DFT results

vdW-DF-cx run on MgZnO2 (space group Pm) finished: harmonic average of the effective mass of holes over crystal directions = 0.908 m₀
LDA run on InGa2Al3N6 (space group Cm) (remark: doubtful) finished: harmonic average of the effective mass of holes over crystal directions = 0.731 m₀
PBEsol run on Al4As3Sb (space group R3m), biaxial ε∥ = +2.4%, (10-10) plane finished: harmonic average of the effective mass of holes over crystal directions = 0.217 m₀, strain energy Es = 11.13 meV per atom, average of the two in-plane principal stresses (tension taken as positive) = 2.993 GPa
PW91 run on SnSi2C3 (space group P3m1) finished: harmonic average of the effective mass of holes over crystal directions = 0.473 m₀, GH = 133.1 GPa, modulus of elasticity (Hill average) = 315.9 GPa, elastic modulus C11 = 365.6 GPa, elastic modulus C12 = 77.33 GPa
LDA run on GeSb2S2Te2 (space group R3m) finished: harmonic average of the effective mass of holes over crystal directions = 0.303 m₀
PBEsol run on Sc5InN6 (space group P2/m) finished: harmonic average of the effective mass of holes over crystal directions = 0.431 m₀
PBE+D3(BJ) run on elemental selenium (space group P3_121), +1.5% axial strain along [0001] at fixed cross-section (remark: doubtful: the k-points may have missed a band edge, or a crossing of bands) finished: harmonic average of the effective mass of holes over crystal directions = 0.245 m₀ [experiment: unstrained Se (trigonal, P3121): hole mass 1.4 m_e (density-of-states)]
LDA run on Zn5SSe3Te (space group Imm2), biaxial ε∥ = +3%, (001) plane finished: harmonic average of the effective mass of holes over crystal directions = 0.237 m₀, strain energy Es = 8.641 meV per atom, average of the two in-plane principal stresses (tension taken as positive) = 1.987 GPa
r²SCAN run on Ge2Sc2Te5 (space group P-3m1) finished: harmonic average of the effective mass of holes over crystal directions = 0.400 m₀
PBE run on MgZn3O4 (space group Cm), -4.5% biaxial strain in (100), no Poisson relaxation finished: harmonic average of the effective mass of holes over crystal directions = 0.772 m₀, average of the two in-plane principal stresses (tension taken as positive) = -15.47 GPa
r²SCAN+D3(BJ) run on HfPtS4 (space group P2/m), biaxial ε∥ = +0.75%, (100) plane finished: harmonic average of the effective mass of holes over crystal directions = 0.706 m₀, strain energy Es = 1.060 meV per atom, average of the two in-plane principal stresses (tension taken as positive) = 1.175 GPa
mBJ run on kyanite (Al2SiO5), at p = 1.5 GPa finished: harmonic average of the effective mass of holes over crystal directions = 2.696 m₀
LDA run on CdZn3Te4 (space group P3m1), biaxial ε∥ = +1.2%, (0001) plane finished: harmonic average of the effective mass of holes over crystal directions = 0.194 m₀
PBE run on zabuyelite (Li2CO3) (space group C2/c), -2.25% biaxial strain in the (100) plane, other dimensions held (remark: doubtful) finished: harmonic average of the effective mass of holes over crystal directions = 5.151 m₀
PBEsol run on In2ScGa2AlN6 (space group Cm), +1% uniaxial strain along [001] finished: harmonic average of the effective mass of holes over crystal directions = 1.147 m₀, strain energy Es = 0.713 meV per atom, stress along the uniaxial loading direction (positive for tension) = 1.821 GPa
PBEsol run on TaVO5 (space group Pmn2_1), lattice parameters set to TaNbO5 values finished: harmonic average of the effective mass of holes over crystal directions = 2.407 m₀
r²SCAN run on La2ScAl3O9 (space group P-3m1) finished: harmonic average of the effective mass of holes over crystal directions = 0.808 m₀
r²SCAN+rVV10 run on K2TaNbO6 (space group C2) finished: harmonic average of the effective mass of holes over crystal directions = 1.691 m₀
WC run on In2ScAlN4 (space group Cm), [100] axis strained uniaxially by -1% finished: harmonic average of the effective mass of holes over crystal directions = 1.264 m₀, strain energy Es = 0.693 meV per atom, stress along the uniaxial loading direction (positive for tension) = -1.610 GPa
PBE run on MgZn5O6 (space group P3m1), biaxial ε∥ = +1%, (0001) plane finished: harmonic average of the effective mass of holes over crystal directions = 0.671 m₀
PBEsol run on BaZnCO3F2 (space group P6_3/m), biaxial ε∥ = +3%, (10-10) plane finished: harmonic average of the effective mass of holes over crystal directions = 3.395 m₀, strain energy Es = 5.898 meV per atom, average of the two in-plane principal stresses (tension taken as positive) = 2.691 GPa
PBEsol run on Sn2GeSi7 (space group Cm), biaxial ε∥ = -1%, (010) plane (remark: doubtful: the gap is so narrow that the bands may be inverted) finished: harmonic average of the effective mass of holes over crystal directions = 0.153 m₀
PBE+U run on Bi2FeAlO6 (space group R3) finished: harmonic average of the effective mass of holes over crystal directions = 1.849 m₀, largest on-site spin moment = 3.915 μ_B
PBEsol+D3 run on SnGe2SiO8 (space group C2/m), +1% biaxial strain in (001), no Poisson relaxation finished: harmonic average of the effective mass of holes over crystal directions = 1.383 m₀
MS2 run on Y2ScAlO6 (space group P-6m2) finished: harmonic average of the effective mass of holes over crystal directions = 1.430 m₀
GFN1-xTB (tight binding) run on willemite-II trisilicon tetranitride, +3.38% [001]/[110] shear strain (remark: doubtful) finished: harmonic average of the effective mass of holes over crystal directions = 2.293 m₀
PBEsol run on ZrHfO4 (space group C2) (remark: doubtful) finished: harmonic average of the effective mass of holes over crystal directions = 1.761 m₀
PBE+U run on manganite (HMnO2), at p = 16 GPa finished: harmonic average of the effective mass of holes over crystal directions = 2.476 m₀, largest on-site spin moment = 3.774 μ_B
PBEsol run on Zn6S3SeTe2 (space group Pmm2) finished: harmonic average of the effective mass of holes over crystal directions = 0.249 m₀
r²SCAN run on B3P2As (space group Cmc2_1) finished: harmonic average of the effective mass of holes over crystal directions = 0.320 m₀
r²SCAN run on MoW3Te8 (space group Imm2), [001] axis strained uniaxially by -2.25% finished: harmonic average of the effective mass of holes over crystal directions = 0.536 m₀
rev-vdW-DF2 run on SnPtS4 (space group P2/m) finished: harmonic average of the effective mass of holes over crystal directions = 0.461 m₀